Computed values

GGA-PBEsol gives a Si(Al) center in intermetallic CoNi₃Al₄ (Im3̄m) (1 in every 16 substituted) a substitution energy of 0.11 eV.
r2SCAN meta-GGA predicts that Hf substituting for Pa in Pa (Fm-3m) (1 in 27) has a substitution energy of 0.22 eV.
DFT-LDA gives a S(C) center (next to 6 Hf) in hafnium niobium carbide Hf₃NbC₄ (R3̄m) (1 in every 16 substituted) (remark: doubtful: it includes the strain energy of another functional's geometry) a substitution energy of -0.75 eV.
GGA-PBE gives Pb substituting for Al (next to 4 Ag and 8 Al) in AgAl3 (C2/m) (1 in 27) a substitution energy of 1.13 eV.
DFT-LDA gives a F(O) center (next to 4 Mg and 2 Zn) in ordered Mg₀.₅Zn₀.₅O (P4/mmm) (1 in every 16 substituted) (remark: doubtful: it includes the strain energy of another functional's geometry) a substitution energy of 1.33 eV.
AM05 predicts that As substituting for Si (6-fold site) in NbReSi (P31m) (1 in 9) (remark: doubtful: it includes the strain energy of another functional's geometry) has a substitution energy of 1.28 eV.
GGA-PBE gives a Zn(Si) center in tetragonal diplatinum silicide (1 in every 8 substituted) (remark: doubtful: the cell's symmetry or starting geometry may have kept it from a lower structure) a substitution energy of 0.89 eV.
r2SCAN meta-GGA gives an Al(Zn) center (next to 1 S and 3 Se) in ordered ZnS₀.₅Se₀.₅ (P6₃mc) (1 in every 16 substituted) a substitution energy of 1.30 eV.